Computed values

| formula | symmetry | functional | result |
|---|---|---|---|
| orthorhombic disodium ditungstate | Cmc2₁, #36 | r2SCAN | magnetic moment 0.00 μB per atom |
| tetragonal BiNi₉Ta₂ | I4/mmm, #139 | r2SCAN | density 12.09 g/cm³; energy above competing phases 82 meV/atom; cohesive energy 5.15 eV/atom; states at Fermi level 0.53 per eV per atom |